First-principles data

With r²SCAN, we obtain for ScHfNi2Sb2 (scandium hafnium nickel antimonide) (No. 122) a volume of 19 Å³ per atom.

With r²SCAN, we obtain for CuMg2(PO4)2 (No. 2) a volume of 11 Å³ per atom.

With r²SCAN+rVV10, we obtain for LiAcNI (No. 160) a volume of 25 Å³ per atom.

Calculations on Cu4Mg2V6O21 (copper magnesium vanadium oxide) (No. 1) with r²SCAN yield a volume of 13 Å³ per atom.